## AlMoNbC (space group P-3m1)
PET-OMAD-S (machine-learned potential) results
remark: without LO-TO splitting
highest optical phonon frequency at Γ: 667 1/cm

## Si3Ge5 (space group R3m)
HSE06 results
theoretical band-gap energy: 1.0 eV

## V5S4 (space group I4/m)
LDA results
average DOS within approximately ±0.2 eV of the Fermi level: 0.662 states/eV per atom

## ZrHf5Se8 (space group P1)
LDA results
average DOS within approximately ±0.4 eV of the Fermi level: 0.521 states/eV per atom

## Mn2B (space group I4/mcm)
PBEsol+DMFT results
maximum long-time d-shell magnetic moment in the paramagnetic phase: 0.360 μ_B
largest instantaneous d-shell magnetic moment: 1.979 μ_B
quasiparticle mass enhancement: 1.471

## NiAuAgSb (space group P3m1)
PBEsol results
frequency of the lowest Γ-point optical mode (negative values denote imaginary frequencies): 26.71 1/cm

## PdCo3Fe (space group P-1), P-1 configuration, 62% heteroatomic pairs
MACE-MPA-0 (machine-learned potential) results
E_f: 0.1 eV/atom

## CuLi7 (space group Cmmm)
PBEsol results
frequency of the lowest Γ-point optical mode (negative values denote imaginary frequencies): 58.59 1/cm

## InBiS3 (space group R3m)
LDA results
E_f: -0.6 eV/atom

## Mo3CAs (space group Cmcm)
r2SCAN results
lattice parameter along the a axis: 3.132 angstrom
length of lattice vector b: 10.94 angstrom
unit-cell parameter c: 7.964 angstrom
ρ_calc: 9.123 g/cm^3
average nearest-neighbor distance: 2.192 angstrom
smallest first-neighbour distance of molybdenum: 2.052 angstrom

## PdK2O2 (space group Cmc21)
revTPSS results
directionally averaged hole effective mass (harmonic mean): 2.546 m_0

## Ca2TeF2 (space group P-3m1), -1.5% (11-20) biaxial strain, out-of-plane dimension fixed
AM05 results
average electron effective mass: 0.56 m_0

## C10H8N2S2 (space group P21/c), pressure: 4 GPa
HSE06+D3 results
theoretical direct gap Eg,dir: 3.439 eV
directionally averaged hole effective mass (harmonic mean): 1.170 m_0

## C6H2F4O2 (space group P21/c), (010) in-plane biaxial strain of +3%
PET-MAD-S 1.6+D3(BJ) (machine-learned potential) results
mean atomic volume: 11 Å³ per atom

## PdHF6 (space group C2/m), +1.5% biaxial strain in the (001) plane
optB88-vdW results
mean atomic volume: 12 Å³ per atom

## GaInB2P4 (space group C2), ordered variant in Amm2
WC results
theoretical band-gap energy: 0.0 eV